[Ga(NH3)3(H2O)3]3+ (solvent: water), octahedral coordination, spin singlet | ωB97M-V/SMD//B3LYP-D4 with no outer waters | Ga-NH3 bond order (Wiberg) 0.47 | WBI for the Ga–O_water bond 0.36